Compound	Case	Functional	Remark	Log10 of the uptake rate on H-terminated Si over that on SiO2 (150 °C)	Log10 of the uptake rate on H-terminated Si over that on SiO2 (250 °C)	Log10 of the uptake rate on H-terminated Si over that on SiO2 (350 °C)
Si(100)-(2×1) surface with two H per dimer (one on each atom) versus an amorphous SiO2 surface with 4.1 OH sites per nm²	initial uptake of dicarbonyl(cyclopentadienyl)(ethyl)ruthenium with no inhibitor, precursor at 10 Pa	transition-state theory on HSE06-D3(BJ)//r²SCAN+rVV10 (no better than guessing on published processes)	r2SCAN+rVV10 missed its lab check on sticking probabilities; first steps on ideal surfaces, not a film's selectivity; one patch of a glass that a learned potential made; the slab has a lower form; this approach missed its lab check on selectivity; uptake on SiO2 is rough	-13.6	-10.9	-9.0